{"compound": "Si8C2Sn5Ge", "space_group": "I-42m", "method": "HSE06", "remark": "doubtful: it includes the strain energy of another functional's geometry", "energy of mixing from Si4CGe3 and Si4CSn3 in the P-4m2 structure [meV/atom]": 14.20}
{"compound": "TiIr₂Ga", "space_group": "P4/mmm", "system": "Sn incorporated on the Ga sublattice, on 1 of 8 sublattice sites", "method": "HSE06", "remark": "doubtful: it includes the strain energy of another functional's geometry", "substitution energy [eV]": 1.19}
{"compound": "Pt₂CoNi₃Cu₂Ru₈", "space_group": "I4mm", "method": "PBEsol", "energy of formation [eV per atom]": 0.21}
{"compound": "Y₂ZrZn₃(10-10) surface", "space_group": "P-3m1", "system": "4.2 Å thick film", "method": "AM05", "density of states within about 0.2 eV of the Fermi level [states/eV per atom]": 1.200}
{"compound": "Zr₃Pd₂Zn₇", "space_group": "C2/m", "system": "W incorporated on the Zr sublattice (15-fold site), on 1 of 9 sublattice sites", "method": "optB88-vdW", "remark": "doubtful: it includes the strain energy of another functional's geometry", "substitution energy [eV]": 1.37}
{"compound": "Sr₃AlGaAs₄", "space_group": "C2", "method": "PBEsol", "calculated band gap [eV]": 0.89}
{"compound": "delta-WN", "system": "Rh incorporated on the W sublattice, on 1 of 18 sublattice sites", "method": "vdW-DF3-opt1", "remark": "doubtful: it includes the strain energy of another functional's geometry", "substitution energy [eV]": 0.04}
{"compound": "MgYNiCu", "space_group": "F-43m", "method": "r2SCAN", "energy of formation [eV per atom]": -0.18}
{"compound": "Nb₂Ir₂In", "space_group": "P4/mbm", "system": "Ge incorporated on the In sublattice, on 1 of 6 sublattice sites", "method": "PBEsol", "substitution energy [eV]": 0.42}
{"compound": "Cu₂O(100) surface", "space_group": "Cmcm", "system": "11.0 Å thick film", "method": "r2SCAN+rVV10", "surface energy [J/m²]": 0.67}
{"compound": "Ru4Rh", "space_group": "P-3m1", "system": "(10-10) surface, 9.3 Å film", "method": "r2SCAN", "mean distance to the nearest neighbour [Å]": 2.598, "distance between the film's outermost nuclei [Å]": 7.568, "shortest distance between two atoms [Å]": 2.571}
{"compound": "AlB₃N₄(11-20) surface", "space_group": "R3m", "system": "4.0 Å thick film", "method": "WC", "remark": "doubtful: it includes the strain energy of another functional's geometry", "surface energy [J/m²]": 2.35}